Within r2SCAN+rVV10, the (001) Ba2 Sb1 Se5 Te1 surface [Cmc2_1] (top layer Se, then Sb and, on the other side, top layer Se, then Te) is found to have an average surface energy of the two slab faces of 0.39 J m-2 and a mean direction-averaged surface stress (tensile positive) of 0.2 N/m.